First-principles data

r²SCAN+rVV10 run on unsupported 6-cation-layer slab model of the brookite TiO₂ (001) surface, indexed on a 9.2 × 5.4 × 5.1 Å cell, with 7 H2O taken up on each face per 50 Å² cell (remark: not checked against measurements) finished: σ_surf along the 5.44 Å cell vector (tension-positive convention) = 0.26 N/m, surface stress perpendicular to the 5.44 Å cell edge (tensile positive) = 0.22 N/m, absolute shear surface stress along the 5.44 Å lattice vector = 0.03 N/m